MoOF4* → MoOF3* + F* on Mo(110) already carrying 7.1 × 10¹⁴ CH3/cm², supercell area of 1.12 nm²; rev-vdW-DF2 (remark: the barrier may be too high, as the path starts above the reactants' lowest state; the layer rearranges into a higher form than its reference, and a lower one may exist); transition-state Mo–F bond length for the bond being broken: 2.39 Å; imaginary frequency of the transition state (magnitude, rigid slab): 126 cm^-1; transition-state net Bader charge of the adsorbate: -2.18 e; zero-point energy contribution to the forward activation barrier: -0.02 eV